We ran PBEsol on substitutional Ru on the Nb site at the 1/2⟨111⟩ 71° mixed dislocation in niobium metal in Im3̄m (dislocation with b = 1/2⟨111⟩ lying along ⟨111⟩ in the (110) slip plane, defect–image distance 8.5 Å along the line) and found that its distance from Ru to its nearest atom (at the core) is 2.49 Å, its Löwdin charge of Ru (at the core) is 0.15 e, its distance of its best site from the core's centre is 1.5 Å and its excess Voronoi volume of its best site in the clean core is -4.1 %.